DFT results

Within PBEsol, hexagonal tantalum diboride is found to have a density of states within about 0.2 eV of the Fermi energy of 0.336 states/eV per atom and a Fermi velocity averaged over the Fermi surface of 8.819 10⁵ m/s. intermetallic Fe4Ga3 (I4/mmm, No. 139) was studied in HSE06, where its volume per atom equals 13.7 Å^3/atom.